Simulation summary

LDA run on tetragonal Al₃NiPtRu (#99) finished: formation energy per atom = -0.82 eV per atom